Po2SO3 (Pn-3m) by PBEsol (remark: doubtful: the cell and its end members may not have kept one structure) -> energy of mixing from PoO2 and PoS2 in the Fm-3m structure 365.5 meV/atom